- Cl4LaSe4Th (C2, #5): r²SCAN+D3(BJ) average distance from Th to its 8 nearest neighbors 2.888 angstrom, average distance from La to its 8 nearest neighbors 2.977 angstrom